First-principles data

vanadium telluride V$_3$Te$_2$ (space group I4/mmm), nanosheet, 2-layer-thick film / rVV10 / cleaving energy: 0.54 J/m²
S$_4$Se$_2$TaW$_2$ (space group Cm), nanosheet, 1 layer thick / rVV10 / cleaving energy: 0.48 J/m²
CdSn2I6 (space group C2/m), sheet, 2 layers / r2SCAN+D3(BJ) / cleaving energy: 0.18 J/m²
Pt4S3Se5 (space group Cm), sheet, 1 layer / HSE06+D3 / cleaving energy: 0.34 J/m²
GeSb$_2$Te$_4$ (GST-124) (space group Pbam), nanosheet, 1 layer thick / rev-vdW-DF2 / cleaving energy: 0.40 J/m²
HfSe$_4$Te (space group C2/m), nanosheet, 2-layer-thick film / PET-OMat-S+D3(BJ) (machine-learned potential) / cleaving energy: 0.39 J/m²
S$_2$Se$_8$Sn$_5$ (space group C2/m), nanosheet, 1 layer thick / r2SCAN+D3(BJ) / cleaving energy: 0.30 J/m²
lead manganese bromide PbMnBr$_4$ (space group P2/m), nanosheet, 1 layer thick / HSE06+D3 / cleaving energy: 0.13 J/m²
CdH$_3$I$_3$S (space group P1), nanosheet, 2-layer-thick film / r2SCAN+D3(BJ) / cleaving energy: 0.16 J/m²
In$_4$SSe$_3$ (space group Pm), nanosheet, 1 layer thick / rVV10 / cleaving energy: 0.32 J/m²
Sb$_2$S$_3$ (antimony(III) sulfide) (space group P2$_1$/c), nanosheet, 4-layer-thick film / HSE06+D3 / cleaving energy: 0.25 J/m²
cadmium tin sulfide CdSn$_2$S$_3$ (space group Imm2), nanosheet, 2-layer-thick film / LDA (remark: doubtful) / cleaving energy: 0.56 J/m²